Compound, Symmetry, System, Method, Remark, Result
Ba2Ag3In6, P31m, -, r2SCAN, -, density of states within about 0.4 eV of the Fermi level 0.473 states/eV per atom
manganese chromium iron silicide Mn3Cr5Fe3Si5, R3m, -, LDA, doubtful, density of states within about 0.4 eV of the Fermi level 1.064 states/eV per atom; spin polarisation near the Fermi level 34.62 %; largest spin moment on one atom 2.098 μB
niobium(II) oxide, Pm-3m, "substitutional W on the Nb site, 16.7% W", PBEsol, -, density of states within about 0.4 eV of the Fermi level 0.478 states/eV per atom
Nb4S2Se2Ta, C2/m, "neutral Se-site vacancy, 27-atom cell", PBEsol, -, density of states within about 0.4 eV of the Fermi level 0.584 states/eV per atom
C2NTi6, P4_2/mnm, -, PBEsol, -, density of states within about 0.4 eV of the Fermi level 0.619 states/eV per atom; shear modulus (Hill average) 121.6 GPa; Young's modulus (Hill average) 304.5 GPa; elastic constant C11 335.5 GPa; elastic constant C12 156.0 GPa; elastic constant C13 111.3 GPa
Ag2Cu7, C2/m, "neutral N interstitial, 27-atom cell", HSE06, -, density of states within about 0.4 eV of the Fermi level 0.212 states/eV per atom
strontium niobium oxide SrNbO3, R-3c, -, MS-B86bl, doubtful, density of states within about 0.4 eV of the Fermi level 0.294 states/eV per atom
YGa2 intermetallic, P6/mmm, -, r2SCAN, -, density of states within about 0.4 eV of the Fermi level 0.368 states/eV per atom; shear modulus (Hill average) 63.36 GPa; Young's modulus (Hill average) 151.2 GPa; elastic constant C11 196.4 GPa; elastic constant C12 59.83 GPa; elastic constant C13 31.54 GPa
TaWMo2P4, P3m1, -, TM, -, density of states within about 0.4 eV of the Fermi level 0.410 states/eV per atom
In3FeIr4O14, R-3m, -, PBEsol, -, density of states within about 0.4 eV of the Fermi level 0.593 states/eV per atom; spin polarisation near the Fermi level 5.89 %; shear modulus (Hill average) 92.98 GPa; Young's modulus (Hill average) 239.9 GPa; highest zone-centre vibration of the computed cell 759.8 cm⁻¹; largest spin moment on one atom 3.369 μB
indium sulfide In3S4, Fd-3m, -, vdW-DF3-opt2, -, density of states within about 0.4 eV of the Fermi level 0.338 states/eV per atom
Sc4RuInGa2 intermetallic, R-3m, "substitutional Zr on the Sc site (14-fold site), 1 in 16", r2SCAN, -, density of states within about 0.4 eV of the Fermi level 0.434 states/eV per atom
LaY5Al4 intermetallic, P4/mmm, "neutral La-site vacancy, 40-atom cell", HSE06, -, density of states within about 0.4 eV of the Fermi level 0.525 states/eV per atom
silver copper manganese selenide AgCu2MnSe4, I-42m, -, r2SCAN, -, density of states within about 0.4 eV of the Fermi level 0.655 states/eV per atom; spin polarisation near the Fermi level 27.61 %; largest spin moment on one atom 3.710 μB
barium ruthenium trioxide, P6_3mc, "substitutional F on the O site, 16.7% F", vdW-DF3-opt2, -, density of states within about 0.4 eV of the Fermi level 0.535 states/eV per atom
Zr2NiAl8 intermetallic, P4/mmm, "substitutional Co on the Ni site, 1 in 4", HSE06, -, density of states within about 0.4 eV of the Fermi level 0.301 states/eV per atom
TiAu2 intermetallic, I4/mmm, "substitutional Pt on the Ti site, 1 in 9", r2SCAN+rVV10, -, density of states within about 0.4 eV of the Fermi level 0.593 states/eV per atom; spin polarisation near the Fermi level 19.25 %; net spin moment of the cell 3.298 μB; largest spin moment on one atom 0.612 μB
Ba2Au3Si, Pmm2, "Ga substituting for Au (next to 2 Si), 1 in 12", HISS, -, density of states within about 0.4 eV of the Fermi level 0.413 states/eV per atom
PtNiCu2, I4/mmm, "Rh substituting for Ni, 1 in 8", BEEF-vdW, -, density of states within about 0.4 eV of the Fermi level 1.339 states/eV per atom; spin polarisation near the Fermi level -8.91 %; net spin moment of the cell 1.498 μB; largest spin moment on one atom 0.179 μB
trinickel silicide, Pm-3m, "substitutional Bi on the Ni site, 1 in 24", PBEsol, -, density of states within about 0.4 eV of the Fermi level 0.593 states/eV per atom
Mg6Y2Zr intermetallic, P6/mmm, "neutral Mg-site vacancy, 27-atom cell", LDA, -, density of states within about 0.4 eV of the Fermi level 0.830 states/eV per atom
Ru4Rh intermetallic, P-3m1, "substitutional Au on the Ru site (site 4 of 4), 4.17% Au", TASK, -, density of states within about 0.4 eV of the Fermi level 0.877 states/eV per atom
Sn3Cu2Ag intermetallic, R-3c, -, r2SCAN-L, -, density of states within about 0.4 eV of the Fermi level 0.358 states/eV per atom
VIrRh2 intermetallic, P4/mmm, "neutral interstitial C atom, 32-atom cell", SCAN, -, density of states within about 0.4 eV of the Fermi level 0.622 states/eV per atom
ferrosoferric oxide, I4_1/amd, "substitutional Ir on the Fe site (6-fold site), 1 in 12", PBEsol, -, density of states within about 0.4 eV of the Fermi level 0.919 states/eV per atom; spin polarisation near the Fermi level -38.57 %; net spin moment of the cell 46.8 μB; largest spin moment on one atom 3.700 μB
C6NbSi3Ti2, P3m1, "neutral Nb-site vacancy, 48-atom cell", HSE06, -, density of states within about 0.4 eV of the Fermi level 0.102 states/eV per atom
Ti4Ni2Al5, P2/m, -, PBEsol, -, density of states within about 0.4 eV of the Fermi level 0.676 states/eV per atom; shear modulus (Hill average) 76.18 GPa; Young's modulus (Hill average) 189.9 GPa; highest zone-centre vibration of the computed cell 378.3 cm⁻¹; Poisson's ratio (Hill average) 0.246; longitudinal speed of sound in a polycrystal 7.151 km/s
Ag3AsSe4, P-43m, -, MS-PBEl, -, density of states within about 0.4 eV of the Fermi level 0.393 states/eV per atom
Cu2GaAl3 intermetallic, P-4m2, "neutral Al-site vacancy (site 2 of 3), 48-atom cell", r2SCAN+SOC, -, density of states within about 0.4 eV of the Fermi level 0.323 states/eV per atom
tantalum titanium oxide Ta2TiO6, P4_2/mnm, -, PBEsol, -, density of states within about 0.4 eV of the Fermi level 0.519 states/eV per atom; spin polarisation near the Fermi level 13.20 %; largest spin moment on one atom 0.390 μB
La8Rh3Co intermetallic, R-3m, -, r2SCAN-L, -, density of states within about 0.4 eV of the Fermi level 0.994 states/eV per atom
Y2PdGa7 intermetallic, P-4m2, "substitutional Al on the Ga site (site 2 of 5), 1 in 28", PBEsol, -, density of states within about 0.4 eV of the Fermi level 0.317 states/eV per atom